Task: estimate the MACE-MPA-0 (machine-learned potential) result for a (010)-oriented orthorhombic Pt5Rh6Ta surface (space group No. 65) (5.8 Å thick layer).
Answer: surface energy 1.9 J/m2

Q: What does r2SCAN meta-GGA give for the (11-20) surface of Sc2SeS (space group R3m) (5.5 Å film)?
A: The surface energy is 1.1 J/m2.